DFT results

Task: estimate the DFT-PBE result for Li₂Au₅ (110) (space group No. 12) (8.0 Å film).
Answer: E_vac − EF 4.52 eV

Task: estimate the optB86b-vdW result for a sheet of SbVSe₄ (space group No. 10) (1 layer).
Answer: E_vac − EF 5.48 eV